r2SCAN predicts that monoclinic Pd₈AsS₂ [C2/m] has a states at the Fermi level of 0.57 per eV per atom.